According to PBE+D2, Ge3C [P63mc, hexagonal] has a density of states within about 0.2 eV of the Fermi level of 0.174 states/eV per atom. According to rev-vdW-DF2, Cu2GeSnO4 [P4mm, tetragonal] has a density of states within about 0.2 eV of the Fermi level of 0.295 states/eV per atom. At the LAK level, ZrCrN2 [P-6m2, hexagonal] (remark: doubtful) shows a density of states within about 0.2 eV of the Fermi level of 0.329 states/eV per atom. According to DFT-r2SCAN, In2AlP2Sb [P3m1, trigonal] (at the lattice parameters of In2AlAs2Sb) (remark: doubtful) has a density of states within about 0.2 eV of the Fermi level of 0.024 states/eV per atom.